Simulation summary

When Bi1 Na2 O4 Sb1 (C2) is calculated with r2SCAN, the calculated band gap including spin-orbit coupling is 1.41 eV and the calculated smallest same-k valence-to-conduction gap with SOC is 1.46 eV. We ran r2SCAN on CuS2O7 (P-1) (at 300 K) and found that its single-grain lattice thermal conductivity κ_l (a axis, 100 nm grain) is 1.6 W/m·K, its phonon thermal conductivity in the b direction inside one 100 nm grain is 1.6 W/m·K and its lattice contribution to the thermal conductivity along c within one grain of size 100 nm is 1.8 W/m·K. We ran r2SCAN on Au1 Si3 Sr2 Zn4 (P-4m2) and found that its Au quadrupolar coupling magnitude is 128 MHz and its highest zero-field quadrupole resonance frequency of the Au nuclei is 63.9 MHz. We ran r2SCAN with HSE06 band edges on N on O's site in Al2O3 (Pna21) (site 4a at 0.02 0.82 0.13, in the growth that favours it most) (remark: further charges may be stable) and found that its energy of defect formation with the Fermi level at the gap centre is 1.38 eV. When Cs1 S2 U1 (P6₃/mmc) is calculated with r2SCAN+rVV10, the magnetization is 0.29 T and the Fermi-level spin polarization is 100 %. We ran r2SCAN + SOC on Al1 Gd1 O3 (Imma) and found that its magnetocrystalline anisotropy coefficient is 0.0075 MJ/m³ and its anisotropy energy E_ani is 0.0024 meV per magnetic atom. When P63/mmc BaAgSb(10-10) on P3121 BiPO4(10-10) is calculated with r2SCAN+rVV10, the interface separation energy is 1.04 J/m2. We ran r2SCAN+rVV10 with HSE06 band edges on Cu in an interstitial position (Cuᵢ) in O8 P2 W1 (C2/m) (at the allowed chemical potentials that minimize its formation energy) (remark: further charges may be stable) and found that its formation energy at the VBM for charge state +3 is -4.39 eV and its formation energy at the VBM for charge state 0 is 0.65 eV. When Co5Ir (C2/m) is calculated with r2SCAN + SOC, the m_orb(Ir) for M ∥ [1 0 0.07] is 0.147 μ_B and the m_orb(Ir) for M ∥ [0.18 0 1] is 0.149 μ_B. When NbVPt6 (P4/mmm) is calculated with r2SCAN, the principal component of the electric field gradient at the niobium site is 0.20 ×10²¹ V/m², the Nb quadrupolar coupling magnitude is 1.52 MHz and the highest zero-field quadrupole resonance frequency of the Nb nuclei is 0.253 MHz. When a configurationally random alloy of (AsₓSb₁₋ₓ)₂Te₃ (x = 0.9) (R-3m) is calculated with HSE06, the calculated smallest direct gap is 0.66 eV. When C10H10Br4Cl2CuN2 (C2/c) is calculated with r2SCAN+rVV10 shifted to the HSE06 gap, the direct-transition absorption onset at α = 10 × 10⁴ cm⁻¹ is 2.32 eV.